Calculated properties

Crystal, Space group, Case, Functional, E(ε) − E(0) [meV/atom], Direction-averaged in-plane stress σ_ip (positive for tension) [GPa]
Al2CuMo, "P4/mmm, No. 123", +1.2% biaxial strain parallel to (100), PET-MAD-S 1.6 (machine-learned potential), 2.481, 2.101